DFT results

At the ωB97X-D3(BJ) level, an intermediate of the gas-phase oxidative addition RhCp(CO) + CH4 → RhH(CH3)Cp(CO) (2S+1 = 1, both reactant-side and product-side bonds present) shows a S_rel (298 K, 1 bar, separated reactants as zero) of -124.7 J/(mol K) and a total Hirshfeld charge of the reactant 1 fragment of -0.04 e.
At the ωB97X-D3(BJ) level, the reactant complex of the gas-phase protolysis MoOCl4 + (CH3)3CNH2 → MoO((CH3)3CNH)Cl3 + HCl (singlet spin state) shows a S_rel (298 K, 1 bar, separated reactants as zero) of -178.1 J/(mol K) and a total Hirshfeld charge of the reactant 1 fragment of -0.12 e.
According to ωB97X-D3(BJ), the reactant-side complex (gas-phase oxidative addition, RhCl(CO) + CH₃OH → RhH(CH₃O)Cl(CO)) (triplet multiplicity) has a S_rel (298 K, 1 bar, separated reactants as zero) of -126.5 J/(mol K), a total Hirshfeld charge of the reactant 1 fragment of -0.09 e and a net spin population on the first reactant fragment of 1.92.
At the ωB97X-D3(BJ) level, the reactant complex of the gas-phase abstraction YCl3 + SiH3 → YCl2 + SiH3Cl (doublet) shows a S_rel (298 K, 1 bar, separated reactants as zero) of -115.8 J/(mol K), an yttrium–silicon interatomic distance for the additional bond joining the reactants of 3.05 Å, an Y-Si Mayer bond order (extra bond between the reactants) of 0.35, a total Hirshfeld charge of the reactant 1 fragment of -0.17 e and a net spin population on the first reactant fragment of 0.32.
According to ωB97X-D3(BJ), the reactant complex of the gas-phase ligand exchange Ru(EtCp)2 + AlH3 → RuH(EtCp) + AlH2(EtCp) (singlet spin state) has a S_rel (298 K, 1 bar, separated reactants as zero) of -138.4 J/(mol K) and a total Hirshfeld charge of the reactant 1 fragment of 0.26 e.
At the ωB97X-D3(BJ) level, the product complex of the gas-phase reaction Hf(MeCp)2(CH3)2 + Si(OH)2(OSiH3)2 → Hf(OSi(OH)(OSiH3)2)(MeCp)(CH3)2 + MeCpH (singlet; second reactant: a molecular model of a geminal silanol; surface modeled: silica; MeCpH: 1-methylcyclopentadiene) shows a S_rel (298 K, 1 bar, separated reactants as zero) of -162.5 J/(mol K) and a total Hirshfeld charge of the reactant 1 fragment of 0.30 e.
According to ωB97X-D3(BJ), an intermediate in the gas-phase ligand-exchange reaction NbCl₅ + Al(CH₃)₃ → Nb(CH₃)Cl₄ + Al(CH₃)₂Cl (2S+1 = 1, both reactant-side and product-side bonds present) has a S_rel (298 K, 1 bar, separated reactants as zero) of -185.9 J/(mol K), a niobium–hydrogen interatomic distance for the additional bond joining the reactants of 2.30 Å, a Nb-H Mayer bond order (extra bond between the reactants) of 0.13 and a total Hirshfeld charge of the reactant 1 fragment of 0.03 e.
According to ωB97X-D3(BJ), the pre-reaction complex of the gas-phase protolysis MoF₆ + (CH₃)₃CNH₂ → Mo((CH₃)₃CNH)F₅ + HF (singlet spin state) has a S_rel (298 K, 1 bar, separated reactants as zero) of -175.5 J/(mol K) and a total Hirshfeld charge of the reactant 1 fragment of -0.26 e.
At the ωB97X-D3(BJ) level, the reactant-side complex on the gas-phase pathway from MoOCl₄ + cyclo[OSiH₂OSiH₂OSiH₂OSiH₂] to MoO(OSiH₂OSiH₂OSiH₂OSiH₂Cl)Cl₃ (singlet; second reactant: a molecular model of a siloxane ring of four Si; surface modeled: silica) shows a S_rel (298 K, 1 bar, separated reactants as zero) of -189.6 J/(mol K) and a total Hirshfeld charge of the reactant 1 fragment of 0.10 e.
According to ωB97X-D3(BJ), the IrCl₃···H pre-reaction complex for gas-phase abstraction leading to IrCl₂ + HCl (quartet spin state) has a S_rel (298 K, 1 bar, separated reactants as zero) of -102.1 J/(mol K), an iridium–hydrogen interatomic distance for the additional bond joining the reactants of 1.58 Å, an Ir-H Mayer bond order (extra bond between the reactants) of 0.89, a total Hirshfeld charge of the reactant 1 fragment of -0.01 e and a net spin population on the first reactant fragment of 2.95.
According to ωB97X-D3(BJ), the RhCl(PF₃)₂···SiH₃ pre-reaction complex for gas-phase abstraction leading to Rh(PF₃)₂ + SiH₃Cl (doublet state) has a S_rel (298 K, 1 bar, separated reactants as zero) of -144.4 J/(mol K), a rhodium–silicon interatomic distance for the additional bond joining the reactants of 2.31 Å, a Rh-Si Mayer bond order (extra bond between the reactants) of 0.97, a total Hirshfeld charge of the reactant 1 fragment of 0.02 e and a net spin population on the first reactant fragment of 0.96.
According to ωB97X-D3(BJ), the reactant complex of the gas-phase abstraction Ru(CH2CHCHCH2)(PhEt) + CH3 → Ru(cyclo[C(CH2CH2)CHCHCHCHCH])(CH2CHCHCH2) + CH4 (doublet; PhEt: ethylbenzene) has a S_rel (298 K, 1 bar, separated reactants as zero) of -106.9 J/(mol K), a total Hirshfeld charge of the reactant 1 fragment of -0.01 e and a net spin population on the first reactant fragment of 0.02.
At the ωB97X-D3(BJ) level, the reactant complex of the gas-phase oxidative addition Rh(CH2CHCH2)(CO) + NH3 → RhH(CH2CHCH2)(NH2)(CO) (singlet) shows a S_rel (298 K, 1 bar, separated reactants as zero) of -141.9 J/(mol K) and a total Hirshfeld charge of the reactant 1 fragment of -0.21 e.
At the ωB97X-D3(BJ) level, the product complex for the gas-phase ligand-exchange reaction Nb(CH₃)₃Cl₂ + AlH₃ → NbH(CH₃)₃Cl + AlH₂Cl (singlet spin state) shows a S_rel (298 K, 1 bar, separated reactants as zero) of -155.9 J/(mol K), a niobium–aluminum interatomic distance for the additional bond joining the reactants of 2.76 Å, a Nb-Al Mayer bond order (extra bond between the reactants) of 0.47, a niobium–hydrogen interatomic distance for the additional bond joining the reactants of 1.90 Å, a Nb-H Mayer bond order (extra bond between the reactants) of 0.47 and a total Hirshfeld charge of the reactant 1 fragment of -0.05 e.
According to ωB97X-D3(BJ), the product complex of the gas-phase protolysis ScCp3 + HCl → ScCp2Cl + CpH (singlet) has a S_rel (298 K, 1 bar, separated reactants as zero) of -119.3 J/(mol K) and a total Hirshfeld charge of the reactant 1 fragment of 0.26 e.
According to ωB97X-D3(BJ), the gas-phase complex formed between WO₂Cl₂ and NH₃ prior to the addition step that gives WO(NH₂)(OH)Cl₂ (singlet spin state) has a S_rel (298 K, 1 bar, separated reactants as zero) of -144.5 J/(mol K) and a total Hirshfeld charge of the reactant 1 fragment of -0.32 e.
According to ωB97X-D3(BJ), the MoCl₅···Si(NH₂)₄ reactant complex leading to Mo(NHSi(NH₂)₃)Cl₄ and HCl in the gas phase (doublet; second reactant: a molecular model of an amino group; surface modeled: silicon nitride) has a S_rel (298 K, 1 bar, separated reactants as zero) of -179.3 J/(mol K), a total Hirshfeld charge of the reactant 1 fragment of -0.17 e and a net spin population on the first reactant fragment of 1.00.
According to ωB97X-D3(BJ), an intermediate of the gas-phase insertion Ti(N(CH3)2)2Cl2 + SiH2 → Ti(N(CH3)2)2(SiH2Cl)Cl (2S+1 = 1, bonds present: old and new, off-path structure) has a S_rel (298 K, 1 bar, separated reactants as zero) of -168.6 J/(mol K), a titanium–hydrogen interatomic distance for the additional bond joining the reactants of 2.16 Å and a total Hirshfeld charge of the reactant 1 fragment of 0.07 e.
According to ωB97X-D3(BJ), the reactant complex of the gas-phase abstraction GeCl2 + SiH3 → GeCl + SiH3Cl (doublet) has a S_rel (298 K, 1 bar, separated reactants as zero) of -141.1 J/(mol K), a germanium–silicon interatomic distance for the additional bond joining the reactants of 2.40 Å, a Ge-Si Mayer bond order (extra bond between the reactants) of 0.88, a total Hirshfeld charge of the reactant 1 fragment of -0.08 e and a net spin population on the first reactant fragment of 0.81.
According to ωB97X-D3(BJ), the initial complex of PtF₆ with BH₃ on the gas-phase ligand-exchange pathway to PtHF₅ + BH₂F (triplet multiplicity) has a S_rel (298 K, 1 bar, separated reactants as zero) of -107.5 J/(mol K), a total Hirshfeld charge of the reactant 1 fragment of -0.26 e and a net spin population on the first reactant fragment of 1.09.
At the ωB97X-D3(BJ) level, the CH₃OH···Si(OSiH₃)₃(OCH₂CH₃) product complex formed from CH₃CH₂OH and Si(OCH₃)(OSiH₃)₃ in the gas phase (singlet; second reactant: a molecular model of a methoxy group; surface modeled: silica) shows a S_rel (298 K, 1 bar, separated reactants as zero) of -190.8 J/(mol K) and a total Hirshfeld charge of the reactant 1 fragment of 0.07 e.
According to ωB97X-D3(BJ), the reactant complex of the gas-phase protolysis Rh(C2H4)2Cp + HCOOH → Rh(C2H4)2(HCOO) + CpH (singlet spin state) has a S_rel (298 K, 1 bar, separated reactants as zero) of -166.7 J/(mol K) and a total Hirshfeld charge of the reactant 1 fragment of 0.06 e.
At the ωB97X-D3(BJ) level, the pre-reaction complex for MoO₂Br₂ + Si(OCH₃)(OSiH₃)₃ → MoO(OSi(OSiH₃)₃)(CH₃O)Br₂ in the gas phase (singlet; second reactant: a molecular model of a methoxy group; surface modeled: silica) shows a S_rel (298 K, 1 bar, separated reactants as zero) of -211.1 J/(mol K) and a total Hirshfeld charge of the reactant 1 fragment of -0.01 e.
According to ωB97X-D3(BJ), an intermediate in the gas-phase ligand-exchange reaction MoO₂Br₂ + BH₃ → MoH(O)₂Br + BH₂Br (2S+1 = 1, both reactant-side and product-side bonds present) has a S_rel (298 K, 1 bar, separated reactants as zero) of -149.3 J/(mol K), a molybdenum–boron interatomic distance for the additional bond joining the reactants of 2.37 Å, a Mo-B Mayer bond order (extra bond between the reactants) of 0.33, a molybdenum–hydrogen interatomic distance for the additional bond joining the reactants of 2.17 Å, a Mo-H Mayer bond order (extra bond between the reactants) of 0.16 and a total Hirshfeld charge of the reactant 1 fragment of 0.15 e.